Simulation summary

crystal & symmetry & method & remark & result \\
\hline
NaKSeS & P3m1 & WC & - & direction-averaged hole mass m$_h$ (harmonic mean) 1.176 mₑ \\
W2Mo2Te3S3Se2 & Pm & r²SCAN+rVV10 & - & direction-averaged hole mass m$_h$ (harmonic mean) 1.111 mₑ; highest Γ-point phonon frequency of the simulation cell 402.6 cm^-1; mixing enthalpy with respect to R3m WMoS$_3$Se and R3m WMoTe$_3$Se -1.269 meV per atom \\
Mg4ZnTe5 & R3m & DFT-r2SCAN & - & direction-averaged hole mass m$_h$ (harmonic mean) 0.423 mₑ \\
K$_4$BrCl$_3$ & Imm2 & DFT-r2SCAN & - & direction-averaged hole mass m$_h$ (harmonic mean) 2.159 mₑ; highest Γ-point phonon frequency of the simulation cell 159.5 cm^-1; mixing enthalpy with respect to P63/mmc KCl and P63/mmc KBr 3.983 meV per atom \\
BaSrBeAs2 & Cmc21 & DFT-HSE06 & doubtful: the gap is so narrow that the bands may be inverted & direction-averaged hole mass m$_h$ (harmonic mean) 0.304 mₑ \\
Cs$_5$HBr$_2$F$_2$ & C2/m & DFT-r2SCAN & doubtful & direction-averaged hole mass m$_h$ (harmonic mean) 6.694 mₑ \\
MgAs$_2$ & I4$_1$22 & DFT-PBEsol & - & direction-averaged hole mass m$_h$ (harmonic mean) 0.244 mₑ; isotropic shear modulus μ (Hill approximation) 16.29 GPa; Young's modulus (Voigt–Reuss–Hill average) 43.13 GPa; single-crystal elastic constant C11 45.99 GPa; single-crystal elastic constant C12 36.99 GPa \\
Ca2Mg2PAsI2 & P2/m & DFT-HSE06 & - & direction-averaged hole mass m$_h$ (harmonic mean) 0.414 mₑ; isotropic shear modulus μ (Hill approximation) 23.35 GPa; Young's modulus (Voigt–Reuss–Hill average) 57.30 GPa; highest Γ-point phonon frequency of the simulation cell 332.8 cm^-1; ν$_H$ 0.227; isotropic aggregate V$_P$ 4.284 km s⁻¹ \\